Task: estimate the HSE06 result for S$_{2}$Se$_{2}$SnTi [C2/m, monoclinic] ((100)-plane biaxial strain: +1.6%).
Answer: DOS within ~0.2 eV of E$_{F}$ 0.111 states/eV per atom